Simulation summary

polar orthorhombic HfO$_{2}$ (space group 29) with cation-site Ni at 3.12% and compensating O vacancies on 1.56% of the O sublattice (zero external stress, single Hf$_{31}$NiO$_{63}$ SQS cell, concerted ferroelectric switching by O migration across the cation layers via Pbcm) was studied in DFT-LDA (remark: not checked against measurements), where its ΔE$_{sw}$ (switching barrier) equals 163.6 meV per formula unit, its ΔE between final and initial polarization states, E$_{final}$ − E$_{initial}$, with dopants kept on their original sites equals -0.1 meV per formula unit and its spontaneous polarisation along c, taken as half the switched charge equals 67.0 μC/cm2. polar orthorhombic ZrO$_{2}$ (space group 29) with cation-site Gd at 6.25% and compensating O vacancies on 1.56% of the O sublattice (film orientation (111), biaxial strain +1%, one Zr$_{30}$Gd$_{2}$O$_{63}$ SQS, switching path: uniform, polar ↔ spacer layer swap) was studied in DFT (r2SCAN) (remark: not checked against measurements), where its ΔE$_{sw}$ (switching barrier) equals 16.1 meV per formula unit, its ΔE between final and initial polarization states, E$_{final}$ − E$_{initial}$, with dopants kept on their original sites equals -0.2 meV per formula unit and its spontaneous polarisation along c, taken as half the switched charge equals 43.2 μC/cm2. Within HSE06 on r²SCAN+rVV10 geometries, polar orthorhombic (Pca21) HfO$_{2}$ ((001) epitaxial film, +1% biaxial strain, polarization reversal of 32 formula units along the lowest path found without constraints) (remark: not checked against measurements) is found to have a ΔE$_{sw}$ (switching barrier) of 43.4 meV per formula unit. Within DFT (r2SCAN), polar orthorhombic HfO$_{2}$ (space group 29) with cation-site Ba at 3.12% and compensating O vacancies on 1.56% of the O sublattice ((001) film, -3% biaxial strain, Hf$_{31}$BaO$_{63}$ SQS cell, homogeneous polarization switching via Pbcm with O crossing the cation planes) (remark: not checked against measurements) is found to have a ΔE$_{sw}$ (switching barrier) of 126.4 meV per formula unit, a ΔE between final and initial polarization states, E$_{final}$ − E$_{initial}$, with dopants kept on their original sites of -0.1 meV per formula unit and a spontaneous polarisation along c, taken as half the switched charge of 63.5 μC/cm2. ZrO$_{2}$:Ce (Pca2₁, Ce on 6.25% of cation sites) (film orientation (001), biaxial strain -1%, one Zr$_{30}$Ce$_{2}$O$_{64}$ SQS, switching path: uniform, polar ↔ spacer layer swap) was studied in r²SCAN+rVV10 (remark: not checked against measurements), where its ΔE$_{sw}$ (switching barrier) equals 33.5 meV per formula unit, its ΔE between final and initial polarization states, E$_{final}$ − E$_{initial}$, with dopants kept on their original sites equals 0.0 meV per formula unit and its spontaneous polarisation along c, taken as half the switched charge equals 54.1 μC/cm2. Within DFT-LDA, wurtzite AlN with Mg on 25% of the cation sites and Ta on 12.5% of the cation sites ((0001) film at 0% biaxial strain, one quasi-random Al30Mg12Ta6N48 cell, lowest unconstrained path found for polarization reversal in 48 formula units) (remark: not checked against measurements) is found to have a ΔE$_{sw}$ (switching barrier) of 62.1 meV per formula unit. wurtzite GaN doped with 33.3% La on the cation sites (film orientation (0001), +1% biaxial strain, single quasi-random Ga$_{32}$La$_{16}$N$_{48}$ supercell, lowest unconstrained path located for switching 48 formula units) was studied in DFT-LDA (remark: not checked against measurements; the path passes a structure below both polar states), where its ΔE$_{sw}$ (switching barrier) equals 24.5 meV per formula unit. Within DFT (PBEsol), polar orthorhombic ZrO$_{2}$ (space group 29) with cation-site Fe at 18.8% and compensating O vacancies on 4.69% of the O sublattice (cell relaxed to zero stress, single Zr$_{26}$Fe$_{6}$O$_{61}$ SQS, all units switched together via the tetragonal structure) (remark: not checked against measurements; includes an atom's hop to another site; probably an upper bound; an electronic state is unsure) is found to have a ΔE$_{sw}$ (switching barrier) of 15.4 meV per formula unit. wurtzite AlN with Sc on 33.3% of the cation sites ((0001) film at +3% biaxial strain, one quasi-random Al32Sc16N48 cell, uniform polarization reversal through the layered hexagonal structure) was studied in DFT (PBEsol) (remark: not checked against measurements), where its ΔE$_{sw}$ (switching barrier) equals 34.0 meV per formula unit and its ΔE between final and initial polarization states, E$_{final}$ − E$_{initial}$, with dopants kept on their original sites equals 1.2 meV per formula unit. Within DFT-LDA, polar orthorhombic HfO$_{2}$ (space group 29) with cation-site Ca at 3.12% and compensating O vacancies on 1.56% of the O sublattice ((001)-oriented film at 0% epitaxial strain, biaxial, one Hf$_{31}$CaO$_{63}$ special quasirandom structure, uniform switching through the t-phase) (remark: not checked against measurements) is found to have a ΔE$_{sw}$ (switching barrier) of 62.8 meV per formula unit, a ΔE between final and initial polarization states, E$_{final}$ − E$_{initial}$, with dopants kept on their original sites of 16.1 meV per formula unit and a spontaneous polarisation along c, taken as half the switched charge of 52.1 μC/cm2. Within DFT (r2SCAN), wurtzite ZnO doped with 25% Cd on the cation sites (zero pressure, single Zn$_{36}$Cd$_{12}$O$_{48}$ SQS realization, uniform (no nucleation or domain walls) switching through the layered hexagonal structure) (remark: not checked against measurements) is found to have a ΔE$_{sw}$ (switching barrier) of 105.1 meV per formula unit, a ΔE between final and initial polarization states, E$_{final}$ − E$_{initial}$, with dopants kept on their original sites of 0.8 meV per formula unit and a spontaneous polarisation along c, taken as half the switched charge of 78.6 μC/cm2. Within r²SCAN+rVV10, polar orthorhombic ZrO$_{2}$ (space group 29) with cation-site Zn at 9.38% and compensating O vacancies on 4.69% of the O sublattice (zero stress, single Zr$_{29}$Zn$_{3}$O$_{61}$ SQS, lowest-energy unconstrained switching path found, 32 f.u. reversed) (remark: not checked against measurements) is found to have a ΔE$_{sw}$ (switching barrier) of 49.6 meV per formula unit. polar orthorhombic Hf$_{0.5}$Zr$_{0.5}$O$_{2}$ (space group 29) with cation-site Zn at 3.12% and compensating O vacancies on 1.56% of the O sublattice (all stresses relaxed to zero, one SQS model Zr$_{16}$Hf$_{15}$ZnO$_{63}$, homogeneous (not domain-wall) switching with polar and spacer layers swapped) was studied in HSE06 on r²SCAN+rVV10 geometries (remark: not checked against measurements; may be too low, as this method's own top may lie elsewhere; another path to the same state is lower), where its ΔE$_{sw}$ (switching barrier) equals 56.1 meV per formula unit. polar orthorhombic HfO$_{2}$ (space group 29) with cation-site Ni at 6.25% and compensating O vacancies on 3.12% of the O sublattice (zero stress, single Hf$_{30}$Ni$_{2}$O$_{62}$ SQS, lowest-energy unconstrained switching path found, 32 f.u. reversed) was studied in DFT (r2SCAN) (remark: not checked against measurements; an electronic state is unsure), where its ΔE$_{sw}$ (switching barrier) equals 40.4 meV per formula unit. Within r²SCAN+rVV10, polar orthorhombic ZrO$_{2}$ (space group 29) with cation-site Sc at 6.25% and compensating O vacancies on 1.56% of the O sublattice ((111) film, +3% biaxial strain, Zr$_{30}$Sc$_{2}$O$_{63}$ SQS cell, homogeneous polarization switching via Pbcm with O crossing the cation planes) (remark: not checked against measurements; the polar phase is strongly distorted) is found to have a ΔE$_{sw}$ (switching barrier) of 159.6 meV per formula unit, a ΔE between final and initial polarization states, E$_{final}$ − E$_{initial}$, with dopants kept on their original sites of -4.5 meV per formula unit, a spontaneous polarisation along c, taken as half the switched charge of 75.7 μC/cm2 and an out-of-plane spontaneous polarization of 42.4 μC/cm2. HfO$_{2}$:Ti (Pca2₁, Ti on 6.25% of cation sites) (film orientation (001), -2% biaxial strain, single quasi-random Hf$_{30}$Ti$_{2}$O$_{64}$ supercell, lowest unconstrained path located for switching 32 formula units) was studied in DFT-LDA (remark: not checked against measurements; the path passes a structure below both polar states), where its ΔE$_{sw}$ (switching barrier) equals 31.9 meV per formula unit. Within DFT-LDA, wurtzite GaN with Sc on 16.7% of the cation sites, with the dopants confined to every second basal plane (stress-free, Ga40Sc8N48 cell, lowest unconstrained path found for polarization reversal in 48 formula units) (remark: not checked against measurements) is found to have a ΔE$_{sw}$ (switching barrier) of 102.5 meV per formula unit. o-HfO$_{2}$ (Pca21) with 6.25 cation % Al filled layer by layer into adjacent cation planes stacked along [001] and compensating vacancies at 1.56% of the O positions (zero stress, Hf$_{30}$Al$_{2}$O$_{63}$ supercell, homogeneous polarization switching via the tetragonal phase) was studied in DFT (r2SCAN) (remark: not checked against measurements; the tetragonal structure is distorted), where its ΔE$_{sw}$ (switching barrier) equals 65.0 meV per formula unit, its ΔE between final and initial polarization states, E$_{final}$ − E$_{initial}$, with dopants kept on their original sites equals 42.2 meV per formula unit and its spontaneous polarisation along c, taken as half the switched charge equals 44.2 μC/cm2. Within r²SCAN+rVV10, yttrium- and silicon-doped Pca2_1 HfO$_{2}$ with the two dopants on 6.25% and 3.12% of the cation sites respectively and 1.56% of the O sites vacant for charge compensation (zero stress, single Hf$_{29}$Y$_{2}$SiO$_{63}$ SQS, lowest-energy unconstrained switching path found, 32 f.u. reversed) (remark: not checked against measurements; the saddle is unconfirmed) is found to have a ΔE$_{sw}$ (switching barrier) of 32.8 meV per formula unit. polar orthorhombic (Pca21) HfO2 with Co on 3.12% of the cation sites and compensating vacancies on 1.56% of the O sites (stress-free, one quasi-random Hf31CoO63 cell, uniform polarization reversal with the polar and spacer layers swapping roles) was studied in DFT-LDA (remark: not checked against measurements; another path to the same state is lower), where its ΔE$_{sw}$ (switching barrier) equals 141.6 meV per formula unit. wurtzite AlN with B on 8.33% of the cation sites ((0001) film at 0% biaxial strain, one quasi-random Al44B4N48 cell, uniform polarization reversal through the layered hexagonal structure) was studied in DFT-LDA (remark: not checked against measurements), where its ΔE$_{sw}$ (switching barrier) equals 385.6 meV per formula unit and its ΔE between final and initial polarization states, E$_{final}$ − E$_{initial}$, with dopants kept on their original sites equals 0.0 meV per formula unit. wurtzite GaN with Li on 12.5% of the cation sites and Nb on 12.5% of the cation sites (stress-free, one quasi-random Ga36Li6Nb6N48 cell, lowest unconstrained path found for polarization reversal in 48 formula units) was studied in DFT (PBEsol) (remark: not checked against measurements; the saddle is unconfirmed), where its ΔE$_{sw}$ (switching barrier) equals 63.3 meV per formula unit. the polar Pca2₁ phase of Hf$_{0.5}$Zr$_{0.5}$O$_{2}$ with 12.5 cat.% Al and 12.5 cat.% Ta (zero stress, single Hf$_{12}$Zr$_{12}$Al$_{4}$Ta$_{4}$O$_{64}$ SQS, lowest-energy unconstrained switching path found, 32 f.u. reversed) was studied in DFT (r2SCAN) (remark: not checked against measurements; the saddle is unconfirmed), where its ΔE$_{sw}$ (switching barrier) equals 6.9 meV per formula unit. Within DFT-LDA, ZrO$_{2}$:Ti (Pca2₁, Ti on 6.25% of cation sites) ((111)-oriented film at +3% epitaxial strain, biaxial, one Zr$_{30}$Ti$_{2}$O$_{64}$ special quasirandom structure, uniform switching through the t-phase) (remark: not checked against measurements; the polar phase is strongly distorted) is found to have a ΔE$_{sw}$ (switching barrier) of 22.1 meV per formula unit, a ΔE between final and initial polarization states, E$_{final}$ − E$_{initial}$, with dopants kept on their original sites of 9.8 meV per formula unit and a spontaneous polarisation along c, taken as half the switched charge of 44.1 μC/cm2.